First-principles data

formula & space group & theory & energy of mixing from CsO and RbO in the Immm structure [meV/atom] \\
\hline
CsRbO2 & Imm2 & MACE-MPA-0 (machine-learned potential) & 12.34 \\